BaPt2As2 (space group I4/mmm), neutral Ba-site vacancy (V_Ba), 30 atoms/cell; DFT (r2SCAN); mean outward shift of the defect site's first shell of neighbours -0.065 Å; largest shift of a host atom 0.246 Å